Computed values

Crystal & Symmetry & Functional & Shear modulus [GPa] & Young's modulus [GPa] & Poisson ratio & Density [g/cm³] & Hydrostatic bulk modulus [GPa] & Universal anisotropy index & lab value \\
\hline
cubic BaF2 & - & DFT (r2SCAN) & 25.6 & 67.5 & 0.32 & 4.90 & 61.1 & 0.00 & shear modulus 25 GPa, Young's modulus 66.03 GPa (surface modulus of uncoated optical substrate), Poisson's ratio 0.303 (295 K, Hill average of single-crystal elastic constants), density 4.89 g/cm³ (printed as specific gravity), bulk modulus 56.82 GPa (298 K, isothermal) \\
orthorhombic Na2NiO2 & #36 & r²SCAN+U & 31.5 & 83.9 & 0.33 & 3.91 & 79.5 & 6.8 & - \\
rhombohedral Sc2GeS & #166 & DFT (r2SCAN) & 51.5 & 129 & 0.25 & 4.15 & 85.4 & 0.65 & - \\
orthorhombic Sc2MnNiGa4 & #38 & DFT (r2SCAN) & 61.8 & 155 & 0.25 & 6.23 & 103 & 0.56 & - \\